DFT results

Zr3Ti2Al3 [P63/mcm, #193]; r2SCAN; cell volume per atom: 19.2 A^3/atom
SrZn [Pnma, #62]; r2SCAN; cell volume per atom: 31.4 A^3/atom
Cs2RhH5 [P42nm]; r2SCAN; cell volume per atom: 23.4 A^3/atom
Tc3O8Cl2 [C2/m, #12]; r2SCAN+rVV10; cell volume per atom: 16.5 A^3/atom